{"compound": "NbW2S4Te2", "space_group": "Cm", "method": "r2SCAN+D3(BJ)", "N(E) within ~0.2 eV of E_F [states/eV per atom]": 0.353}
{"compound": "tetragonal Ni4Zn3Al", "space_group": "I4/mmm", "method": "hybrid DFT (HSE06)", "average volume per atom [Å^3/atom]": 11.8}
{"compound": "tetragonal LuMgNO", "space_group": "P4/mmm", "system": "biaxially strained by +3% in the (110) plane, cell otherwise fixed", "method": "DFT (r2SCAN)", "lowest zone-center optical phonon frequency (negative if imaginary) [cm⁻¹]": -66.11, "ε_∞ (isotropic average)": 5.724, "mean long-wavelength refractive index": 2.393}
{"compound": "orthorhombic Sc3SeS2", "space_group": "Immm", "method": "rMS-RPBEl", "ΔE_f [eV atom⁻¹]": -1.71}
{"compound": "Mg2GaGe", "space_group": "Amm2", "method": "DFT (PBEsol)", "resistivity ρ at 300 K [μΩ cm]": 15.9}
{"compound": "AgHg2GaTe4", "space_group": "I-42m", "method": "hybrid DFT (HSE06)", "computed band gap E_g [eV]": 0.55}
{"compound": "monoclinic Rb4Pd2AsP3", "space_group": "Pm", "method": "MACE-MPA-0 (machine-learned potential)", "G_H [GPa]": 11.19, "VRH Young's modulus [GPa]": 29.20, "highest Γ-point phonon frequency of the simulation cell [cm⁻¹]": 423.6, "mixing enthalpy with respect to Cmcm Rb2PdP2 and Cmcm Rb2PdAs2 [meV per atom]": -2.198, "polycrystalline Poisson's ratio ν (Hill average)": 0.304, "speed of sound (longitudinal, polycrystalline) [km/s]": 3.175}
{"compound": "cubic Ta3NbCo4Ge4", "space_group": "P-43m", "system": "ε_[110] = +1%, uniaxial", "method": "SG4", "remark": "without LO-TO splitting", "highest phonon wavenumber at q = 0 (without LO–TO splitting) [cm⁻¹]": 318}
{"compound": "tetragonal Sc2O", "space_group": "P4/nmm", "method": "DFT (r2SCAN)", "lowest zone-center optical phonon frequency (negative if imaginary) [cm⁻¹]": 166.7}
{"compound": "CuBC4N4", "space_group": "P-43m", "system": "-0.8% biaxial strain in the (001) plane", "method": "r2SCAN+D4", "lowest zone-center optical phonon frequency (negative if imaginary) [cm⁻¹]": 76.28, "ε_∞ (isotropic average)": 3.144, "mean long-wavelength refractive index": 1.773, "birefringence n_∥ − n_⊥ relative to the optic axis": 0.016}
{"compound": "tetragonal Be2ZnCdSe4", "space_group": "I-4", "method": "DFT (PBEsol)", "speed of sound (longitudinal, polycrystalline) [km/s]": 4.657, "transverse sound velocity v_t of the polycrystalline aggregate [km/s]": 2.539, "Debye characteristic temperature from elastic data [K]": 307.9}
{"compound": "tetragonal MgAu5As", "space_group": "P4/mmm", "method": "MACE-MPA-0 (machine-learned potential)", "lowest zone-center optical phonon frequency (negative if imaginary) [cm⁻¹]": 44.71}
{"compound": "trigonal Hf3NbAl2C2", "space_group": "P3m1", "method": "DFT (PBEsol)", "average volume per atom [Å^3/atom]": 15.7}
{"compound": "rhombohedral AgIrS2", "space_group": "R-3m", "method": "DFT (r2SCAN)", "hole effective mass m_h* harmonically averaged over directions [m_0]": 0.668}
{"compound": "tetragonal Nb2Pt", "space_group": "I4/mcm", "system": "(001) in-plane biaxial strain of +0.8%", "method": "MS-PBEl", "average volume per atom [Å^3/atom]": 17.7}
{"compound": "orthorhombic Sr2TaNO3", "space_group": "Cmcm", "system": "(010) in-plane biaxial strain of -1.2%", "method": "DFT (PBEsol)", "remark": "doubtful", "ε_∞ (isotropic average)": 5.840, "mean long-wavelength refractive index": 2.417}
{"compound": "stannite Cu2HgSiTe4", "space_group": "I-42m", "system": "+2% biaxial strain in the (110) plane", "method": "DFT (r2SCAN)", "ε_zz (z normal to the (110) plane) [%]": -1.414}
{"compound": "Ba3AsBr3", "space_group": "Pm-3m", "system": "on the lattice of Sr3AsBr3", "method": "DFT (r2SCAN)", "remark": "doubtful", "ε_∞ (isotropic average)": 5.608, "mean long-wavelength refractive index": 2.368}
{"compound": "RuNi2Al2Ge", "space_group": "I4/mmm", "method": "DFT (LDA)", "remark": "doubtful: it includes the strain energy of another functional's geometry", "mixing enthalpy with respect to P4/mmm RuNi2Al3 and P4/mmm RuNi2Ge3 [meV per atom]": -15.79}
{"compound": "hexagonal Mg2Mn3O8", "space_group": "P63mc", "method": "DFT (PBEsol)", "remark": "doubtful: the cells may differ in a second way, such as a distortion that only some of them made, so their differences needn't come from the stated change; without LO-TO splitting", "highest phonon wavenumber at q = 0 (without LO–TO splitting) [cm⁻¹]": 715}
{"compound": "half-Heusler ZrPdGe", "space_group": "F-43m", "method": "DFT (PBEsol)", "electron effective mass [m_0]": 0.68}
{"compound": "tetragonal MnBeGeSiAs4", "space_group": "I-4", "method": "hybrid DFT (HSE06)", "computed band gap E_g [eV]": 0.69}
{"compound": "rhombohedral Li2MgZnH6", "space_group": "R3", "system": "under 12 GPa pressure", "method": "DFT (r2SCAN)", "lowest zone-center optical phonon frequency (negative if imaginary) [cm⁻¹]": 170.4, "ε_∞ (isotropic average)": 4.580, "mean long-wavelength refractive index": 2.140}
{"compound": "tetragonal NiPtAl2", "space_group": "P4/mmm", "method": "r2SCAN+rVV10", "average volume per atom [Å^3/atom]": 13.1}